Simulation summary

Task: estimate the DFT-PBEsol result for a substitutional Nb impurity at the W site (Nb$_{W}$) in barium tungsten oxide (BaW$_{2}$O$_{6}$) (No. 12) (1 of 8 replaced).
Answer: density of states within about 0.4 eV of the Fermi level 0.213 states/eV per atom

Task: estimate the DFT-PBEsol result for a neutral Ga vacancy (V$_{Ga}$) (next to 3 As, 2 Ga and 1 Sb) in ordered GaAs$_{0.5}$Sb$_{0.5}$ (No. 4) (32 atoms per supercell).
Answer: density of states within about 0.4 eV of the Fermi level 0.391 states/eV per atom

Task: estimate the GFN1-xTB (tight binding) result for B substituting for C (site 2 of 8) in MoSi7C8 (P3m1) (4.17% B).
Answer: density of states within about 0.4 eV of the Fermi level 0.205 states/eV per atom

Task: estimate the hybrid DFT (HSE06) result for a substitutional Fe impurity at the Ti site (Fe$_{Ti}$) in C54-TiSi$_{2}$ (1 of 12 replaced).
Answer: density of states within about 0.4 eV of the Fermi level 0.246 states/eV per atom

Task: estimate the r²SCAN+SOC result for a neutral Pd-on-Rh antisite defect (Pd$_{Rh}$) (next to 3 In, 1 Pd, 3 Rh and 4 Y) in Y-Rh-Pd-In compound Y$_{2}$Rh$_{3}$PdIn$_{2}$ (No. 156) (32 atoms per supercell).
Answer: density of states within about 0.4 eV of the Fermi level 0.564 states/eV per atom

Q: What does DFT-PBEsol give for a neutral H interstitial in Nb2CN (P3m1) (32-atom cell)?
A: The density of states within about 0.4 eV of the Fermi level is 0.367 states/eV per atom.

Q: What does OFR2 give for the Pt-Al compound Pt$_{3}$Al$_{2}$ (No. 194)?
A: The density of states within about 0.4 eV of the Fermi level is 0.221 states/eV per atom.

Task: estimate the DFT-PBEsol result for Pd$_{3}$Te$_{3}$Se (No. 8).
Answer: density of states within about 0.4 eV of the Fermi level 0.492 states/eV per atom, shear modulus (Hill average) 26.42 GPa, Young's modulus (Hill average) 71.94 GPa, energy of mixing from Pd3Te4 and Pd3Se4 in the C2/m structure 8.125 meV/atom, Poisson's ratio (Hill average) 0.361 and longitudinal speed of sound in a polycrystal 3.781 km/s

Q: What does hybrid DFT (HSE06) give for a neutral Ni vacancy (V$_{Ni}$) in Ni-Ga-Sn compound NiGaSn (No. 216) (24 atoms per supercell)?
A: The density of states within about 0.4 eV of the Fermi level is 0.291 states/eV per atom.

Q: What does DFT (LDA) give for the V-W compound V$_{5}$W$_{11}$ (No. 123)?
A: The density of states within about 0.4 eV of the Fermi level is 0.513 states/eV per atom.

Task: estimate the PBEsol+SOC result for uranium copper arsenide (U$_{2}$Cu$_{4}$As$_{5}$) (No. 139).
Answer: density of states within about 0.4 eV of the Fermi level 0.969 states/eV per atom, largest spin moment on one atom 1.330 μB and largest orbital moment on one atom, in size 1.665 μB

Q: What does r²SCAN+rVV10 give for a neutral Mn-on-As antisite defect (Mn$_{As}$) (next to 3 Mn and 6 Nb) in niobium manganese arsenide (NbMnAs) (No. 189) (27 atoms per supercell) (remark: not the ground state; doubtful: the cells may be in different spin or electronic states, so their differences needn't come from the stated change)?
A: The density of states within about 0.4 eV of the Fermi level is 0.663 states/eV per atom, the spin polarisation near the Fermi level is 3.96 % and the net spin moment of the cell is 27.3 μB.

Q: What does DFT (r2SCAN) give for tantalum niobium tungsten silicide (TaNb$_{2}$W$_{2}$Si$_{10}$) (No. 69)?
A: The density of states within about 0.4 eV of the Fermi level is 0.222 states/eV per atom.

Q: What does hybrid DFT (HSE06) give for neutral H in an interstitial position (H$_{i}$) in tungsten titanium tin sulfide (WTiSn$_{2}$S$_{8}$) (No. 12) (24 atoms per supercell)?
A: The density of states within about 0.4 eV of the Fermi level is 0.260 states/eV per atom.

Q: What does DFT-PBEsol give for CoPd5Cu6Sn4 (Fmmm)?
A: The density of states within about 0.4 eV of the Fermi level is 0.509 states/eV per atom, the spin polarisation near the Fermi level is -16.41 %, the highest zone-centre vibration of the computed cell is 227.0 cm⁻¹, the largest spin moment on one atom is 1.087 μB and the energy of mixing from Co3Cu3Sn2 and Pd3Cu3Sn2 in the Pmmm structure is 13.38 meV/atom.

Q: What does DFT (r2SCAN) give for the Ta-Ni compound TaNi (No. 129)?
A: The density of states within about 0.4 eV of the Fermi level is 0.505 states/eV per atom.

Q: What does vdW-DF2 give for the Pt-Ag-Cu compound PtAgCu$_{2}$ (No. 139)?
A: The density of states within about 0.4 eV of the Fermi level is 0.283 states/eV per atom.

Q: What does optB88-vdW give for a neutral Ca-on-Ir antisite in CaMg4Ir (Pmma) (24-atom cell)?
A: The density of states within about 0.4 eV of the Fermi level is 0.573 states/eV per atom.

Q: What does r²SCAN+rVV10 give for platinum gold tin antimonide (PtAu$_{11}$Sn$_{12}$Sb$_{12}$) (No. 146)?
A: The density of states within about 0.4 eV of the Fermi level is 0.446 states/eV per atom.

Task: estimate the hybrid DFT (HSE06) result for a substitutional B impurity at the Se site (B$_{Se}$) in rock salt ScSe (1 of 16 replaced).
Answer: density of states within about 0.4 eV of the Fermi level 0.485 states/eV per atom

Q: What does r²SCAN+SOC give for a substitutional Hf impurity at the Ti site (Hf$_{Ti}$) (6-fold site) in titanium copper antimonide (Ti$_{5}$CuSb$_{2}$) (No. 140) (5% Hf-doped)?
A: The density of states within about 0.4 eV of the Fermi level is 1.059 states/eV per atom.

Task: estimate the vdW-DF-cx result for a neutral Ca-on-Au antisite defect (Ca$_{Au}$) in Ca-Au-Cu compound CaAuCu$_{4}$ (No. 216) (24 atoms per supercell).
Answer: density of states within about 0.4 eV of the Fermi level 0.422 states/eV per atom

Q: What does GAM give for vanadium tin oxide (VSnO$_{4}$) (No. 109)?
A: The density of states within about 0.4 eV of the Fermi level is 0.350 states/eV per atom, the spin polarisation near the Fermi level is 99.98 % and the largest spin moment on one atom is 1.139 μB.

Q: What does DFT (r2SCAN) give for neutral interstitial Pt (Pt$_{i}$) in Pt$_{3}$Sn$_{2}$S$_{3}$Se$_{7}$ (No. 156) (45 atoms per supercell) (remark: doubtful: the cells may differ in a second way, such as a distortion that only some of them made, so their differences needn't come from the stated change)?
A: The density of states within about 0.4 eV of the Fermi level is 0.180 states/eV per atom.

Q: What does MS-B86bl give for a neutral Co-on-Cu antisite defect (Co$_{Cu}$) in cobalt copper oxide (CoCuO$_{3}$) (No. 148) (40 atoms per supercell)?
A: The density of states within about 0.4 eV of the Fermi level is 0.269 states/eV per atom, the spin polarisation near the Fermi level is -7.47 %, the net spin moment of the cell is 2 μB and the largest spin moment on one atom is 0.795 μB.

Task: estimate the DFT (r2SCAN) result for PdPtGe (I-4m2).
Answer: density of states within about 0.4 eV of the Fermi level 0.294 states/eV per atom

Q: What does DFT-PBEsol give for a neutral Ru-site vacancy (VRu) (site 2 of 2) in Ir1 Mo3 Pt1 Ru1 (Amm2) (36-atom host supercell)?
A: The density of states within about 0.4 eV of the Fermi level is 0.863 states/eV per atom.

Task: estimate the DFT-PBEsol result for Pb substituting for In (site 2 of 2) in CaIn2SnTe4 (P2/m) (1 in 8).
Answer: density of states within about 0.4 eV of the Fermi level 0.399 states/eV per atom

Q: What does hybrid DFT (HSE06) give for a substitutional Al impurity at the Ga site (Al$_{Ga}$) in scandium gallium oxide (Sc$_{3}$GaO) (No. 194) (1 of 6 replaced)?
A: The density of states within about 0.4 eV of the Fermi level is 0.663 states/eV per atom.

Task: estimate the DFT-PBEsol result for a neutral Nb vacancy (V$_{Nb}$) (next to 9 Co, 3 Cu, 3 Nb and 1 Ti) in Ti-Nb-Co-Cu compound TiNb$_{3}$Co$_{7}$Cu (No. 8) (36 atoms per supercell).
Answer: density of states within about 0.4 eV of the Fermi level 1.310 states/eV per atom

Task: estimate the BEEF-vdW result for a substitutional In impurity at the Mg site (In$_{Mg}$) (12-fold site) in Mg-Rh compound Mg$_{2}$Rh (No. 189) (1 of 18 replaced).
Answer: density of states within about 0.4 eV of the Fermi level 0.354 states/eV per atom

Q: What does AM05 give for Se substituting for O (3-fold site) in NaRuBi2O6 (R3) (1 in 18)?
A: The density of states within about 0.4 eV of the Fermi level is 0.489 states/eV per atom.